compound & system & method & remark & result \\
\hline
cobalt grain-boundary diffusion along the CSL Σ5 (310)[001] symmetric tilt boundary in face-centred cubic copper & - & RPBE & the same calculation in r2SCAN missed its lab check & energy of the substitutional Co above the most stable state of Co there 0.00 eV; energy of the pair of substitutional Co and a vacancy on Cu sites above the most stable state of Co there 0.58 eV; energy of the Co interstitial or interstitialcy above the most stable state of Co there 0.28 eV \\
Co diffusion along the coincidence interface between Ru (0001) and the N-terminated (111) face of TiN & 16:13 supercell match, relative rotation 13.9°, with the strain (0.3% and 0.3%) applied to TiN & RPBE & the same calculation in r2SCAN missed its lab check; an idealized interface & energy of the substitutional Co above the most stable state of Co there 0.00 eV; energy of the pair of substitutional Co and a vacancy on Ru sites above the most stable state of Co there 0.67 eV; energy of the Co interstitial or interstitialcy above the most stable state of Co there 2.14 eV \\